First-principles data

silicon carbide (SiC) (P3m1, #156), Cu dopant on a Si site (Cu_Si) (site 5 of 5), 1 in 35 | MACE-MPA-0 (machine-learned potential) | ΔE_sub: 3.5 eV
NaAlPO4F (C2/c), Ge substituting for P, 1 in 4 | DFT (LDA) (remark: doubtful: it includes the strain energy of another functional's geometry) | ΔE_sub: 5.5 eV
stannite copper cadmium tin sulfide (I4̄2m, #121), vanadium dopant on a Cd site, 1 in 4 | SCAN+rVV10 (remark: doubtful: it includes the strain energy of another functional's geometry) | ΔE_sub: 0.4 eV
La₄Pt₃Zn (Pmm2, #25), Cd dopant on a Zn site (Cd_Zn), 1 in 4 | r2SCAN+SOC (remark: doubtful: it includes the strain energy of another functional's geometry) | ΔE_sub: 0.2 eV
chalcostibite copper antimony disulfide, W dopant on a Cu site (W_Cu), 1 in 8 | hybrid DFT (HSE06) (remark: doubtful: it includes the strain energy of another functional's geometry) | ΔE_sub: 2.9 eV
MnBi₂GeS₆ (R3, #146), Sb dopant on a Bi site (Sb_Bi) (site 1 of 2), 1 in 6 | AM05 (remark: not the ground state; doubtful: it includes the strain energy of another functional's geometry) | ΔE_sub: 1.4 eV
Sc3Cu3SiGe2 (P31m), Pt substituting for Cu, 1 in 9 | PET-OMAD-S (machine-learned potential) | ΔE_sub: -1.3 eV
VCo3 (Pm-3m), Al substituting for Co, 1 in 24 | DFT-PBEsol | ΔE_sub: -0.3 eV
ordered AlP₀.₈₇₅As₀.₁₂₅ (Amm2, #38), Pb dopant on an Al site (Pb_Al) (site 6 of 6), 1 in 16 | DFT (r2SCAN) | ΔE_sub: 2.6 eV
indium monotelluride (InTe) (Fm3̄m, #225), Sr dopant on an In site (Sr_In), 1 in 16 | DFT (LDA) (remark: doubtful: it includes the strain energy of another functional's geometry) | ΔE_sub: -2.3 eV
NbIr (P4/mmm, #123), Pd dopant on a Nb site (Pd_Nb), 1 in 16 | PET-MAD-S 1.6 (machine-learned potential) | ΔE_sub: 0.5 eV
Ca2Cu3Ge (P63/mmc), Si substituting for Ge, 1 in 6 | hybrid DFT (HSE06) (remark: doubtful: it includes the strain energy of another functional's geometry) | ΔE_sub: 0.2 eV
MnFeCo₂Ni₄ (C2/m, #12), Re dopant on a Mn site (Re_Mn), 1 in 4 | PET-OMat-S (machine-learned potential) | ΔE_sub: 0.4 eV
GeSi₇C₇Sn (P3m1, #156), Al dopant on a Si site (Al_Si) (site 4 of 7), 1 in 21 | PET-OMat-S (machine-learned potential) | ΔE_sub: -0.8 eV
zinc blende mercury selenide (F4̄3m, #216), Bi dopant on a Hg site (Bi_Hg), 1 in 16 | hybrid DFT (HSE06) (remark: doubtful: it includes the strain energy of another functional's geometry) | ΔE_sub: 1.0 eV
K2Na2SeTe (P4mm), Rb substituting for Na, 1 in 8 | BEEF-vdW | ΔE_sub: 0.7 eV
Ti2VAu (P4/mmm), Cd substituting for Au, 1 in 8 | SevenNet-0 (machine-learned potential) | ΔE_sub: 1.0 eV
Zr₂PdAl₃ (R3̄m, #166), Ta dopant on a Zr site (Ta_Zr), 1 in 8 | hybrid DFT (HSE06) | ΔE_sub: 0.8 eV
rock salt titanium carbide, Rh dopant on a Ti site (Rh_Ti), 1 in 16 | SevenNet-l3i5 (machine-learned potential) | ΔE_sub: 3.8 eV
chalcopyrite zinc tin antimonide, Na dopant on a Zn site (Na_Zn), 1 in 8 | DFT (LDA) (remark: doubtful: it includes the strain energy of another functional's geometry) | ΔE_sub: 0.7 eV
Ti2TaNbO8 (Cm), Cl substituting for O (site 1 of 8), 1 in 32 | N12 (remark: doubtful: it includes the strain energy of another functional's geometry) | ΔE_sub: 3.6 eV
Ba₂Ag₃In₄Ga (C222, #21), Mg dopant on an In site (Mg_In) (site 3 of 3), 1 in 12 | DFT (r2SCAN) | ΔE_sub: 0.6 eV
TiV₃O₈ (P1, #1), Al dopant on a vanadium site (Al_V) (site 1 of 3), 1 in 9 | DFT (LDA) (remark: doubtful: it includes the strain energy of another functional's geometry) | ΔE_sub: -1.3 eV
La₄SnSe₃ (I4/mmm, #139), Ti dopant on a Sn site (Ti_Sn), 1 in 4 | DFT-PBEsol | ΔE_sub: 4.1 eV
PdNb2S6 (C2/m), Mo substituting for Nb, 1 in 6 | PET-OMAD-S (machine-learned potential) (remark: doubtful: it includes the strain energy of another functional's geometry) | ΔE_sub: 1.2 eV
ordered Sc₀.₅In₀.₂₅Al₀.₂₅N (Cmmm, #65), Ca dopant on a Sc site (Ca_Sc), 1 in 8 | mBEEF (remark: doubtful: it includes the strain energy of another functional's geometry) | ΔE_sub: 4.0 eV
Sc₂NO (R3̄m, #166), W dopant on a Sc site (W_Sc), 1 in 26 | DFT (r2SCAN) | ΔE_sub: 4.7 eV
CsCu3O2 (P-3m1), Zn substituting for Cu, 1 in 18 | SOGGA (remark: doubtful: it includes the strain energy of another functional's geometry) | ΔE_sub: 0.9 eV
niobium diselenide (NbSe₂) (P6₃/mmc, #194), Bi dopant on a Se site (Bi_Se) (site 2 of 2), 1 in 32 | rVV10 (remark: doubtful) | ΔE_sub: 1.9 eV
Mg₄Zn₃ (R3̄, #148), Ag dopant on a Mg site (Ag_Mg) (next to 8 Mg and 6 Zn), 1 in 16 | DFT (r2SCAN) | ΔE_sub: -0.6 eV
hexagonal gallium(III) sulfide, Al dopant on a Ga site (Al_Ga) (site 2 of 2), 1 in 12 | r2SCAN+D3(BJ) | ΔE_sub: -1.0 eV
Sr₃Ga₃Ge₂TaO₁₄ (P321, #150), Fe dopant on a Ge site (Fe_Ge), 1 in 4 | DFT-PBEsol | ΔE_sub: 2.6 eV